Simulation summary

Formula & Symmetry & System & Method & Remark & Result \\
\hline
W & Im-3m & Mo migration by the vacancy mechanism, on W's site, paired with a vacancy of W & r2SCAN meta-GGA & - & Q$_{Bader}$(Mo), lowest-energy state 0.22 e; μ(Mo) in the lowest-energy state 0.0 Bohr magnetons; defect relaxation volume in the ground state -5.2 Å3; shortest Mo–W interatomic distance in the most stable configuration 2.72 Å \\
amorphous multicomponent oxide with In, Ga and Zn cations in a mole ratio of 10:1:1 & - & In atom (bonded to 6 O; to 5 O without the defect; 2.13 Å from the defect) at an O vacancy (charge +2; the missing O was bonded to 2 In and 1 Zn; nearest metals In at 2.1 Å, Zn at 2.2 Å, In at 2.6 Å, In at 3.3 Å and In at 3.4 Å) & r2SCAN meta-GGA & not checked against measurements; a learned potential made the glass; without the cell's charged background, about 0.2 eV higher per unit of positive charge; with the core hole its sign may differ & In 1s binding energy shift in the initial-state approximation, relative to the In mean in the pristine film 0.21 eV; initial-state ΔBE(In 1s) vs. the same atom without the defect 0.23 eV \\
cubic boron arsenide & - & O interstitial defect (O$_{i}$), Δμ$_i$ = 0 for all elements, relative to the elemental phases & rev-vdW-DF2 with HSE06 band edges & a lower state may be missing; not checked against measurements & formation energy ΔE$_f$ with the Fermi level at the center of the bandgap -0.27 eV; stable charge state q at midgap E$_F$ 0.00 e \\
bare Ru(0001) & - & reaction Ru(PhEt)(Et-chd) → Ru(PhEt)* + Et-chd* (Ru(PhEt)(Et-chd) = (1-ethyl-1,4-cyclohexadiene)(ethylbenzene)ruthenium) at a full inhibitor layer of (dimethylamino)trimethylsilane (bound by SiMe3(NMe2) → SiC5H14N* + ½ H2; 1.9 per nm²), 1.57 nm² cell, gas at 10 Pa & transition-state theory on optB88-vdW//r2SCAN+rVV10 & not checked against measurements; a by-product's leaving isn't counted; a spectator ligand has slipped on or left its metal; from a constrained structure, not a true saddle; the inhibitors move aside, over an unknown barrier; with estimated vibrations & lg(r$_{net}$ / s⁻¹) per site, competing pathways excluded, T = 150 °C -22.7; lg(r$_{net}$ / s⁻¹) per site, competing pathways excluded, T = 250 °C -18.4; lg(r$_{net}$ / s⁻¹) per site, competing pathways excluded, T = 350 °C -15.5 \\